First-principles data

| compound | symmetry | system | method | shortest N-W distance [Å] | distance of N from the nearest ideal W site [Å] | length of N's hop [Å] |
|---|---|---|---|---|---|---|
| W2C | P-31m | N(i) diffusion, N replacing C by kick-out at equilibrium, rate-limiting saddle for (001) in-plane diffusion, N first shell 4 W | DFT-r2SCAN | 1.93 | 1.50 | 0.78 |